Computed values

| crystal | space group | theory | result |
|---|---|---|---|
| CdMg4Se5 | Cmc21, No. 36 | r2SCAN meta-GGA | E_form -1.33 eV per atom |
| HgTe4Zn3 | I-42m, No. 121 | HSE06 hybrid DFT | theoretical smallest direct gap 1.63 eV |